DFT results

When AgGaGeS4 (Fdd2) is measured, the thermal conductivity is 0.399 W/(m K) (single crystal, 298 K). Calculations on silver gallium germanium sulfide (I-4, tetragonal) with r²SCAN yield a lattice thermal conductivity along a at 300 K by the Boltzmann equation in r2SCAN of 2.53 W/(m K), a lattice thermal conductivity along b at 300 K by the Boltzmann equation in r2SCAN of 2.53 W/(m K), a lattice thermal conductivity along c at 300 K by the Boltzmann equation in r2SCAN of 2.78 W/(m K), a free path beyond which half of the heat is carried at 300 K by the Boltzmann equation in r2SCAN of 47.2 nm, a mean lattice thermal conductivity with one isotope of each element at 300 K by the Boltzmann equation in r2SCAN of 2.64 W/(m K) and a share of the heat-carrying phonons' scattering that is by four-phonon collisions at 300 K by the Boltzmann equation in r2SCAN of 17.9 %. Calculations on Sr2MnS3 (Pnma, orthorhombic) with r2SCAN+rVV10 yield a formation energy of -2.02 eV/atom. With r²SCAN, we obtain for orthorhombic lanthanum titanium trioxide (Pnma, orthorhombic) (remark: only rough, in a semimetal) a ratio of the second-greatest to the greatest of the three principal plasma energies of 0.93. With r2SCAN+rVV10, we obtain for Ba3Bi2NbO9 (C2/m, monoclinic) a magnetic moment of 0.00 μB/atom. With BSE on r2SCAN, we obtain for LuBi2O4Cl (P4/mmm) a linear dichroism of the Cl K edge of 0.08 Mb and a depth of the Cl K edge's first peak under the conduction band by the Bethe-Salpeter equation of -2.2 eV. With r²SCAN, we obtain for a (105)-oriented LaMn2Si2 surface (I4/mmm, tetragonal) a work function of 3.47 eV. Calculations on HgCd2S3 (Cc, monoclinic) with r2SCAN+rVV10 yield a mean energy of the longitudinal polar phonons of 28 meV and a static permittivity behind the polarons of 12.1. With r²SCAN, we obtain for ZrSnO4 (Cmmm, orthorhombic) an electronic permittivity of 4.32, a lowest optical vibration at Γ of 124 cm⁻¹, a highest vibration at Γ, with the longitudinal shift of 765 cm⁻¹ and a mean frequency of the polar vibrations of 266 cm⁻¹.